We ran CCSD(T)//ωB97X-D3(BJ) on gaseous SbCl4 (name: antimony tetrachloride) (remark: not checked against measurements) and found that its vertical ionization energy is 9.19 eV, its adiabatic ionization energy is 8.03 eV, its vertical electron affinity is 3.47 eV, its adiabatic electron affinity is 4.46 eV and its anion vertical detachment energy is 4.97 eV.

When gaseous SnH(OH)2 (name: hydridodihydroxotin) is calculated with ωB97M-V//ωB97X-D3(BJ) (remark: not checked against measurements), the vertical ionization energy is 8.65 eV, the adiabatic ionization energy is 7.65 eV, the vertical electron affinity is 1.68 eV, the adiabatic electron affinity is 2.39 eV and the anion vertical detachment energy is 3.13 eV.

We ran r2SCAN-D4//ωB97X-D3(BJ) on gaseous MoCpH(CO)3 (name: tricarbonyl(cyclopentadienyl)hydridomolybdenum) (remark: not checked against measurements) and found that its vertical ionization energy is 8.06 eV, its adiabatic ionization energy is 7.78 eV, its adiabatic electron affinity (the anion is rearranged) is 0.64 eV and its anion vertical detachment energy (the anion is rearranged) is 1.81 eV.

We ran B2GP-PLYP-D3(BJ)//ωB97X-D3(BJ) on gaseous Mo(NtBu)2(OH)2 (name: bis(tert-butylimido)dihydroxomolybdenum) (remark: not checked against measurements; spin-contaminated) and found that its vertical ionization energy is 8.93 eV and its adiabatic ionization energy is 8.03 eV.

When gaseous Y(NH2)3 (name: triamidoyttrium) is calculated with r2SCAN-D4//ωB97X-D3(BJ) (remark: not checked against measurements), the vertical ionization energy is 7.74 eV, the adiabatic ionization energy is 7.63 eV, the adiabatic electron affinity is 0.30 eV and the anion vertical detachment energy is 0.54 eV.

We ran PBE0-D3(BJ)//ωB97X-D3(BJ) on gaseous GeMe(CF3) (name: methyl(trifluoromethyl)germanium) (remark: not checked against measurements) and found that its vertical ionization energy is 9.25 eV, its adiabatic ionization energy is 8.69 eV, its vertical electron affinity is 1.28 eV, its adiabatic electron affinity is 1.42 eV and its anion vertical detachment energy is 1.52 eV.

We ran B2GP-PLYP-D3(BJ)//ωB97X-D3(BJ) on gaseous BMe3(NMe3) (name: trimethyl(trimethylamine)boron) (remark: not checked against measurements) and found that its vertical ionization energy is 9.34 eV and its adiabatic ionization energy is 8.06 eV.

We ran ωB97M-V//ωB97X-D3(BJ) on gaseous IrI3 (name: iridium triiodide) (remark: not checked against measurements; includes a large, rough spin-orbit shift; a ground state's spin is unsure) and found that its vertical ionization energy is 8.40 eV.

When gaseous OH (name: hydroxyl radical) is calculated with B2GP-PLYP-D3(BJ)//ωB97X-D3(BJ) (remark: not checked against measurements), the vertical ionization energy is 13.03 eV, the adiabatic ionization energy is 12.93 eV, the vertical electron affinity is 1.74 eV and the anion vertical detachment energy is 1.74 eV.

When gaseous GeO (name: germanium monoxide) is calculated with r2SCAN-D4//ωB97X-D3(BJ) (remark: this method's mean absolute error is over its lab check's limit), the vertical ionization energy is 11.06 eV.

We ran CCSD(T)//ωB97X-D3(BJ) on gaseous SiH(NEt2) (name: (diethylamido)hydridosilicon) (remark: not checked against measurements) and found that its vertical ionization energy is 8.31 eV and its adiabatic ionization energy is 7.87 eV.

When gaseous SiH3(SiMe3) (name: (trimethylsilyl)silane) is calculated with PBE0-D3(BJ)//ωB97X-D3(BJ), the vertical ionization energy is 9.33 eV and the adiabatic ionization energy is 8.41 eV.

When gaseous CuF (name: copper monofluoride) is calculated with ωB97M-V//ωB97X-D3(BJ) (remark: the double hybrid and the other functionals disagree; may be wrong, to judge by measurements), the vertical ionization energy is 10.45 eV.

We ran CCSD(T)//ωB97X-D3(BJ) on gaseous LuF (name: lutetium monofluoride) (remark: not checked against measurements) and found that its vertical ionization energy is 7.15 eV and its adiabatic ionization energy is 7.14 eV.

When gaseous VO2Br (name: bromodioxovanadium) is calculated with CCSD(T)//ωB97X-D3(BJ) (remark: not checked against measurements), the vertical ionization energy is 11.10 eV, the adiabatic ionization energy is 10.64 eV and the adiabatic electron affinity is 2.89 eV.

We ran ωB97M-V//ωB97X-D3(BJ) on gaseous MeOCH2CH2OMe (name: 1,2-dimethoxyethane) and found that its vertical ionization energy is 9.87 eV and its adiabatic ionization energy is 8.88 eV.

We ran B2GP-PLYP-D3(BJ)//ωB97X-D3(BJ) on gaseous N2H (name: diazenyl radical) (remark: not checked against measurements; the neutral has a lower form) and found that its vertical ionization energy is 9.27 eV and its adiabatic electron affinity (the anion is in loosely held pieces) is 0.95 eV.

When gaseous GaCl2(OH) (name: dichloro(hydroxo)gallium) is calculated with CCSD(T)//ωB97X-D3(BJ) (remark: not checked against measurements), the vertical ionization energy is 12.04 eV, the adiabatic ionization energy is 11.36 eV, the vertical electron affinity is 0.29 eV, the adiabatic electron affinity is 1.46 eV and the anion vertical detachment energy is 2.87 eV.

We ran ωB97M-V//ωB97X-D3(BJ) on gaseous Co(O2CH)2 (name: bis(formato)cobalt) (remark: not checked against measurements) and found that its vertical ionization energy is 10.42 eV, its adiabatic ionization energy is 9.64 eV, its vertical electron affinity is 0.60 eV, its adiabatic electron affinity (the anion is rearranged) is 1.42 eV and its anion vertical detachment energy (the anion is rearranged) is 2.70 eV.

We ran r2SCAN-D4//ωB97X-D3(BJ) on gaseous Ru(PhEt)(dmbd) (name: (2,3-dimethylbutadiene)(ethylbenzene)ruthenium) (remark: not checked against measurements) and found that its vertical ionization energy is 6.60 eV and its adiabatic ionization energy is 6.05 eV.

We ran r2SCAN-D4//ωB97X-D3(BJ) on gaseous Cr(CO)4 (name: tetracarbonylchromium) and found that its vertical ionization energy is 8.29 eV.

We ran ωB97M-V//ωB97X-D3(BJ) on gaseous Ru(Me-amd)2(CO) (name: carbonylbis(N,N'-dimethylacetamidinato)ruthenium) (remark: not checked against measurements) and found that its vertical ionization energy is 6.73 eV, its adiabatic ionization energy is 6.44 eV, its adiabatic electron affinity (the anion is rearranged) is 0.85 eV and its anion vertical detachment energy (the anion is rearranged) is 2.22 eV.

When gaseous Mg(NH2)(NEtMe) (name: amido(ethylmethylamido)magnesium) is calculated with B2GP-PLYP-D3(BJ)//ωB97X-D3(BJ) (remark: not checked against measurements), the vertical ionization energy is 7.39 eV, the adiabatic ionization energy is 7.13 eV, the adiabatic electron affinity is 0.23 eV and the anion vertical detachment energy is 0.85 eV.

When gaseous La(OMe)3 (name: trimethoxolanthanum) is calculated with ωB97M-V//ωB97X-D3(BJ) (remark: not checked against measurements), the vertical ionization energy is 9.25 eV, the adiabatic ionization energy is 8.27 eV, the vertical electron affinity is 0.22 eV, the adiabatic electron affinity is 0.30 eV and the anion vertical detachment energy is 0.45 eV.